Task: estimate the r²SCAN+rVV10 result for a neutral missing platinum atom (next to 3 Ni and 9 Pt) in rhombohedral Ni₂Pt₂Co in R3m, No. 160 (35-atom simulation cell).
Answer: density of states within about 0.4 eV of the Fermi level 0.963 states/eV per atom, spin polarisation near the Fermi level -60.54 %, net spin moment of the cell 29 μB and largest spin moment on one atom 2.143 μB